formula & case & functional & largest harmonic wavenumber [cm-1] \\
\hline
aqueous-phase [Cr(NH$_{2}$OH)(OH)(H$_{2}$O)$_{4}$]2+ & octahedral, quartet, ligand bound by 1 O on N, protonated at amine N; ligand, in any protonation state: hydroxylamine & B3LYP-D4/C-PCM with no outer waters & 3807 \\